Calculated properties

CuTe on GaAs(001) by r2SCAN → interface energy -0.01 J/m²
interface between TaN and β-Ga$_{2}$O$_{3}$ ($\bar{2}$01) by r2SCAN → interface energy -1.31 J/m²